* cubic Mn₂CoIn (F4̄3m), -1.5% biaxial strain in the (111) plane, other dimensions held: DFT (r2SCAN) (remark: not the ground state) lowest optical phonon at the zone centre (negative if imaginary) 151.1 cm⁻¹
* monoclinic InGa₃As₃N (Pm): DFT (r2SCAN) mean distance from As to its 4 nearest neighbours 2.471 Å, mean distance from N to its 4 nearest neighbours 2.127 Å
* monoclinic Pd₄AuSn (C2/m), -1.5% uniaxial strain along [001]: hybrid DFT (HSE06) density of states within about 0.2 eV of the Fermi level 0.299 states/eV per atom, energy relative to the unstrained cell 1.022 meV/atom, uniaxial stress, positive in tension -1.500 GPa
* orthorhombic Zr₂N (Pnnm): MS0 density of states within about 0.2 eV of the Fermi level 0.464 states/eV per atom
* Pt3TeS5 (Cm), -3% uniaxial strain along [010]: rVV10 lowest optical phonon at the zone centre (negative if imaginary) 54.69 cm⁻¹
* rhombohedral SrPbF₆ (strontium hexafluoroplumbate) (R3̄), +2.25% shear strain between [1-100] and [11-20]: DFT (PBEsol) energy relative to the unstrained cell 0.368 meV/atom, shear stress 0.270 GPa
* Ga4P3Sb (R3m): DFT (r2SCAN) volume 22.3 Å³/atom
* tetragonal ordered In₀.₂Al₀.₈P (I4̄): HLE17 computed band gap 2.82 eV
* cubic Pt₆GaSb (Fm3̄m): DFT (PBEsol) bulk modulus 234 GPa
* cubic Co₇Al (Fm3̄m): hybrid DFT (HSE06) (remark: without LO-TO splitting) highest zone-center phonon 345 cm-1
* hexagonal ordered Ba₀.₅Ca₀.₅Se (P6₃/mmc): DFT (r2SCAN) volume 30.9 Å³/atom
* Au2ZnSiS4 (I-42m): DFT (r2SCAN) volume 20.4 Å³/atom